First-principles data

When TiSnS4 (P-3m1) is calculated with PBE+D3(BJ), the calculated direct band gap is 0.534 eV.
We ran SevenNet-0+D3(BJ) (machine-learned potential) on Pb₂SnTiO₆ (Fm-3m, No. 225) (external pressure of 6 GPa) and found that its mean atomic volume is 12.6 Å3/atom.